Simulation summary

GaF3 [R-3c] by PBEsol => average electron effective mass 0.50 m₀
rock-salt CsF [Fm-3m], -1% biaxial strain in the (001) plane by GLLB-SC => average electron effective mass 0.44 m₀
YGaN2 [P-4m2], -2% biaxial strain in the (001) plane by PBEsol => average electron effective mass 0.23 m₀
SrMg$_{2}$Sb$_{2}$ [P$\bar{3}$m1], at the lattice parameters of CaMg$_{2}$Sb$_{2}$ by PBEsol => average electron effective mass 0.29 m₀
2H-SnS$_{2}$ [P$\bar{3}$m1], biaxial ε$_{∥}$ = +1%, (0001) plane by LDA (VWN) => average electron effective mass 0.36 m₀
nitratine (NaNO3) [R-3c], at 7.5 GPa by SCAN (remark: doubtful) => average electron effective mass 2.88 m₀
hexagonal Li$_{3}$P [P6$_{3}$/mmc] by PBE => average electron effective mass 0.30 m₀
MgBeSe$_{2}$ [P3m1] by LDA+SOC => average electron effective mass 0.21 m₀
B$_{2}$NP [I$\bar{4}$2d], biaxial ε$_{∥}$ = +0.5%, (110) plane by rVV10 => average electron effective mass 0.36 m₀
InGaAlP$_{3}$ [P3m1], uniaxial [0001] strain of +2.4% by PBE => average electron effective mass 0.12 m₀
NaNGeO [R3m] by r²SCAN => average electron effective mass 0.37 m₀
rock-salt RbI [Fm-3m], at 2 GPa by PBEsol => average electron effective mass 0.30 m₀; vs experimental value: RbI (Fm-3m) at ambient pressure: electron mass = 0.72 m_e (polaron mass, cyclotron resonance)
3C-SiC [F$\bar{4}$3m], uniaxial [001] strain of -3% by PBEsol (remark: doubtful: the result may have an error that comes from the set-up or the analysis) => average electron effective mass 0.30 m₀; vs experimental value: unstrained SiC (zincblende, F-43m): electron mass = 0.31 m_e
TiSiC2 [P-4m2] by PBEsol => average electron effective mass 0.50 m₀
CdZnS2 [P-4m2] by MS2 => average electron effective mass 0.17 m₀
w-BN [P63mc] by PBEsol => average electron effective mass 0.41 m₀
NaNCO [R3m] by LAK => average electron effective mass 0.60 m₀
chalcopyrite LiGaTe$_{2}$, under an applied pressure of 1 GPa by optB88-vdW (remark: doubtful) => average electron effective mass 0.20 m₀
InAl$_{2}$N$_{3}$ [P3m1] by r2SCAN+SOC => average electron effective mass 0.23 m₀
NaCl-type MgSe by PBEsol => average electron effective mass 0.28 m₀
NaI [Fm-3m] by PBEsol+D3 => average electron effective mass 0.26 m₀
ordered Na$_{1.75}$Li$_{0.25}$S [P$\bar{4}$3m] by r²SCAN => average electron effective mass 0.32 m₀
Al$_{2}$BP$_{3}$ [I$\bar{4}$m2], uniaxial [100] strain of -0.5% by r²SCAN => average electron effective mass 0.34 m₀
Al2PSb [P3m1] by PBE (remark: doubtful: the gap is so narrow that the bands may be inverted) => average electron effective mass 0.16 m₀